Formula, Space group, Method, Reflectance (450 nm) [%], Reflectance (550 nm) [%], Reflectance (633 nm) [%], Reflectance (650 nm) [%]
Y5Ru4Ga, P4/mmm, r2SCAN, 40, 43, 49, 51
orthorhombic ScZn₂Ga, Cmcm, r2SCAN, 48, 52, 56, 57
hexagonal FeCo₅, P6̄2m, r2SCAN, 68, 65, 62, 61
orthorhombic NbV₂S, Cmcm, r2SCAN, 54, 57, 58, 58